Simulation summary

At the HSE06 level, Sr₂IrBiO₆ [P-1, no. 2] (remark: not the ground state; doubtful) shows a mean atomic volume of 14.3 Å3/atom.

According to r²SCAN, V₂Ir₃Mg [P4/mmm, no. 123] has a mean atomic volume of 14.2 Å3/atom.

At the GLLB-SC level, SrSe3 [P-421m] (on the lattice of SrS3) shows a theoretical minimum direct energy gap of 2.028 eV.

According to r²SCAN, Ti3W5 [Im-3m] (remark: without LO-TO splitting) has a highest-frequency Γ mode without LO–TO splitting of 290 cm^-1.